elementary step CoI* → Co* + I* on Co/Si-terminated CoSi(100) by rev-vdW-DF2 → Co-I bond length in the transition state (breaking bond) 4.50 angstrom, magnitude of the imaginary frequency at the transition state in the rigid-slab approximation 26 cm⁻¹, net Bader charge of the adsorbate at the transition state -0.55 e, change in forward activation energy on including zero-point energy -0.01 eV